Calculated properties

## RbCaH2F (space group P4/mmm), +1.6% uniaxial strain along [100]
r²SCAN results
volume: 18.2 Å³/atom

## Sc3Se2S2 (space group No. 12), (001)-plane biaxial strain: +3%, cell clamped out of plane
HSE results
remark: without LO-TO splitting
top zone-centre optical mode: 295 cm^-1

## InGa4P4Sb (space group No. 160), in the InGa4As4Sb lattice
GGA-PBEsol results
density of states N(E) averaged over approximately EF ± 0.2 eV: 0.118 states/eV per atom

## AlGaTe3 (space group Cc), -2% biaxial strain in the (100) plane
DFT-LDA results
energy difference ΔE with respect to the unstrained lattice: 6.530 meV atom⁻¹
average in-plane normal stress (+ tensile, − compressive): -1.782 GPa